Calculated properties

With LDA, we obtain for AlBAs2 (P-4m2, no. 115) (remark: doubtful: it includes the strain energy of another functional's geometry) an energy of mixing from AlAs and BAs in the F-43m structure of 222.8 meV/atom.